Computed values

Ti2TeSe6 (C2/m, No. 12), two-dimensional structure, 1-layer-thick film; HSE06+D3(BJ); ionization energy: 5.68 eV
TiSr2O3F2 (P4/nmm, No. 129), (100) surface plane, 9.4-Å-thick slab; r²SCAN+D3(BJ); ionization energy: 5.54 eV